Computed values

When a W-for-Hf substitution (W_Hf) in o-hafnium oxide (Pca21) is calculated with HSE06 (remark: some electrons of W_Hf(-6) may be the host's own; W_Hf(-6) may not be converged; the host may rearrange around W_Hf(-6)), the net spin moment (charge -6) is 0 μB.
We ran HSE06 on a Ca-for-Ga substitution complexed with a Zn-for-Ga substitution (Ca_Ga–Zn_Ga) in wurtzite gallium nitride (P63mc) and found that its net spin moment (charge -1) is 1 μB and its net spin moment (charge -2) is 0 μB.
When La on Zr's site next to Ti on Zr's site in monoclinic ZrO2 (P21/c) is calculated with HSE06, the net spin moment (charge 0) is 1 μB, the net spin moment (charge -1) is 0 μB and the net spin moment (charge -2) is 1 μB.
We ran HSE06 on a C-for-N substitution complexed with a Ga-for-Al substitution (C_N–Ga_Al) in w-aluminum nitride and found that its net spin moment (charge +1) is 2 μB, its net spin moment (charge 0) is 1 μB and its net spin moment (charge -1) is 0 μB.